Task: estimate the r2SCAN+rVV10 result for the reaction SiMe3(NMe2) → SiMe3* + NMe2* (opening one of the surface's Si-O bonds; SiMe3(NMe2) = (dimethylamino)trimethylsilane) on amorphous SiO2 bearing 4.1 fluorine atoms per square nanometer (1.45 nm² cell) (remark: this method missed its lab check on barriers; an unconfirmed saddle; one patch of a glass that a learned potential made; the slab has a lower form).
Answer: activation barrier (from the adsorbed state) 1.01 eV and transition-state energy (relative to the separated reactants) 0.35 eV